Computed values

amorphous silicon yttrium aluminum oxynitride (Si0.5Y0.35Al0.15O1.524N0.151) | HSE (remark: a learned potential made the glass) | computed electronic band gap taking tail states into account: 5.051 eV
amorphous Si0.59Al0.21Ta0.2O1.99 | r²SCAN (remark: a learned potential made the glass) | computed electronic band gap taking tail states into account: 3.600 eV
amorphous Si0.64Ta0.36O2.18 | HSE (remark: a learned potential made the glass) | computed electronic band gap taking tail states into account: 5.264 eV
amorphous Si87Al13 oxide | HSE (remark: a learned potential made the glass) | computed electronic band gap taking tail states into account: 6.171 eV
amorphous Si0.54Mg0.3Al0.16O1.62 | HSE (remark: a learned potential made the glass) | computed electronic band gap taking tail states into account: 5.468 eV
amorphous Si0.56Mg0.25Al0.1La0.09O1.66 | HSE (remark: a learned potential made the glass) | computed electronic band gap taking tail states into account: 5.458 eV
amorphous silicon tantalum oxynitride (Si0.86Ta0.14O1.86N0.14) | r²SCAN (remark: a learned potential made the glass) | computed electronic band gap taking tail states into account: 3.310 eV
amorphous Mg0.53Si0.47O1.47 | HSE (remark: a learned potential made the glass) | computed electronic band gap taking tail states into account: 5.537 eV
amorphous Al0.72Sr0.16Si0.12O1.48 | HSE (remark: a learned potential made the glass) | computed electronic band gap taking tail states into account: 5.234 eV
amorphous aluminum silicon scandium oxynitride (Al0.45Si0.44Sc0.11O1.047N0.449) | HSE (remark: a learned potential made the glass) | computed electronic band gap taking tail states into account: 4.280 eV
amorphous Si57Al38Ti5 oxide | r²SCAN (remark: a learned potential made the glass) | computed electronic band gap taking tail states into account: 3.536 eV
amorphous silicon aluminum tantalum oxynitride (Si0.49Al0.43Ta0.08O1.111N0.476) | HSE (remark: a learned potential made the glass) | computed electronic band gap taking tail states into account: 4.073 eV
amorphous La0.49Si0.45Ti0.06O1.75 | HSE (remark: a learned potential made the glass) | computed electronic band gap taking tail states into account: 5.292 eV
amorphous Al0.5Si0.29Ta0.21O1.86 | HSE (remark: a learned potential made the glass) | computed electronic band gap taking tail states into account: 4.982 eV
amorphous silicon lanthanum oxynitride (Si0.72La0.28O1.307N0.369) | HSE (remark: a learned potential made the glass) | computed electronic band gap taking tail states into account: 4.731 eV
amorphous silicon yttrium lanthanum oxynitride (Si0.79Y0.16La0.05O1.624N0.18) | HSE (remark: a learned potential made the glass) | computed electronic band gap taking tail states into account: 4.930 eV
amorphous Si0.61La0.32Al0.07O1.8 | HSE (remark: a learned potential made the glass) | computed electronic band gap taking tail states into account: 5.897 eV
amorphous Si0.78Ta0.22Ox | HSE (remark: a learned potential made the glass) | computed electronic band gap taking tail states into account: 5.260 eV
amorphous aluminum silicon oxynitride (Al0.5Si0.5O1.453N0.198) | HSE (remark: a learned potential made the glass) | computed electronic band gap taking tail states into account: 4.916 eV
amorphous Si0.78Al0.08La0.08Ti0.06Ox | HSE (remark: a learned potential made the glass) | computed electronic band gap taking tail states into account: 4.984 eV
amorphous Si65Al35 oxide | HSE (remark: a learned potential made the glass) | computed electronic band gap taking tail states into account: 5.961 eV
amorphous Si0.61Y0.26Al0.13O1.8 | HSE (remark: a learned potential made the glass) | computed electronic band gap taking tail states into account: 5.951 eV
amorphous silicon yttrium aluminum oxynitride (Si0.47Y0.41Al0.12O0.922N0.542) | r²SCAN (remark: a learned potential made the glass) | computed electronic band gap taking tail states into account: 3.506 eV
amorphous Si0.6Ta0.25La0.15O2.05 | r²SCAN (remark: a learned potential made the glass) | computed electronic band gap taking tail states into account: 4.251 eV
amorphous Al50Si50 oxynitride with 20% N | HSE (remark: a learned potential made the glass) | computed electronic band gap taking tail states into account: 4.675 eV
amorphous Sr0.49Si0.37Sc0.14O1.44 | HSE (remark: a learned potential made the glass) | computed electronic band gap taking tail states into account: 5.234 eV
amorphous GeO2 | HSE (remark: a learned potential made the glass) | computed tail-to-tail band gap: 5.22 eV
amorphous Si0.64Al0.36O1.82 | HSE (remark: a learned potential made the glass) | computed electronic band gap taking tail states into account: 5.852 eV
amorphous silicon yttrium aluminum oxynitride (Si0.8Y0.15Al0.05O1.312N0.392) | HSE (remark: a learned potential made the glass) | computed electronic band gap taking tail states into account: 4.739 eV
amorphous Si63Ta26Al11 oxynitride with 39% N | HSE (remark: a learned potential made the glass) | computed electronic band gap taking tail states into account: 3.333 eV
amorphous Si0.89Y0.11Ox | HSE (remark: a learned potential made the glass) | computed electronic band gap taking tail states into account: 6.073 eV
amorphous Si0.44La0.37Ti0.1Al0.09O1.77 | HSE (remark: a learned potential made the glass) | computed electronic band gap taking tail states into account: 4.966 eV